Calculated properties

[PBEsol ΔSCF on r²SCAN+rVV10 geometries] bare Ru(0001), surface Ru atom (bonded to H and 9 Ru; level with the adsorbate-free surface's top heavy atom) beside intact adsorbed SiHMe3, coverage 0.99 per nm² (remark: its lab check passed, but had no case like this; at best metastable, as a reacted form is lower): Ru 3d5/2 binding energy (referenced to the Fermi level, calibrated to one measured line) = 279.72 eV, E_B(Ru 3d5/2) − E_B(substrate Ru 3d5/2) = -0.27 eV